Computed values

[DFT-HSE06] strontium gallium tin oxide (Sr7Ga2Sn23O32) in P1, triclinic: volume = 19.3 Å³ per atom
[DFT-r2SCAN] terbium thorium selenide (Tb6ThSe8) in Cmmm, orthorhombic: volume = 25.6 Å³ per atom
[DFT-r2SCAN] intermetallic La6Nd4Ir23 in P-3m1, trigonal (remark: 4f moments left out): net magnetic moment = 0.00 μB per atom
[DFT-r2SCAN] In2Zr7N8 in P-6m2: density = 6.95 g/cm³, cohesive energy = 6.51 eV/atom, states at Fermi level = 0.169 per eV per atom
[r2SCAN+rVV10] indium niobium molybdenum oxide (InNbMoO7) in P-3, trigonal: density = 4.89 g/cm³, energy above competing phases = 129 meV/atom, cohesive energy = 5.78 eV/atom
[DFT-HSE06] Cu3Hf5In3Pt2Sn2 in C2, monoclinic: calculated band gap = 0.20 eV
[DFT-r2SCAN] barium nickel tin oxide (Ba9Ni4Sn5O27) in Cm, monoclinic: formation energy = -2.20 eV per atom
[rev-vdW-DF2] MoSeS in P-3m1: density = 5.91 g/cm³, energy above competing phases = 15 meV/atom